First-principles data

Calculations on ScFeC2 in P4/nmm, No. 129 with r2SCAN meta-GGA (remark: doubtful) yield a compression modulus of 172 GPa.
Calculations on Ti3Pd4Si4 in Immm, No. 71 with DFT (PBEsol) yield a compression modulus of 179 GPa.
With DFT (PBEsol), we obtain for TiNi2Al5 in P2/m a compression modulus of 125 GPa.
With PET-OMat-S (machine-learned potential), we obtain for Fe6GaIn in P4/mmm, No. 123 a compression modulus of 127 GPa.
Calculations on C7H4Br2S in P21/m, No. 11 with rVV10 yield a compression modulus of 15 GPa.
Calculations on Sc2GeSe4 in P1 (P1 order with 61% unlike pairs) with PET-OMat-S (machine-learned potential) yield a compression modulus of 47 GPa.
With BLYP, we obtain for LaCsSeTe in R3m, No. 160 a compression modulus of 24 GPa.
Calculations on YAsS in Pnma, No. 62 with PET-OMAD-S (machine-learned potential) yield a compression modulus of 85 GPa.
With DFT-LDA, we obtain for LiLuNiSi in F-43m a compression modulus of 123 GPa.
With DFT (PBEsol), we obtain for Ga4As3Sb in P-4m2 (on the lattice of In4As3Sb) a compression modulus of 22 GPa.
Calculations on Ba3Mg2Cu2Sb4 in P-3m1 with SevenNet-l3i5+D3(BJ) (machine-learned potential) yield a compression modulus of 45 GPa.
Calculations on Ca3Ta2O3S4 in P63, No. 173 with SevenNet-0 (machine-learned potential) yield a compression modulus of 53 GPa.